| Formula | Symmetry | Functional | Computed band gap [eV] |
|---|---|---|---|
| tetragonal AgBiSb2Te4 | I4/mmm, No. 139 | HSE06 | 0.00 |
| orthorhombic CaBiO2I | Cmcm, No. 63 | HSE12 | 4.09 |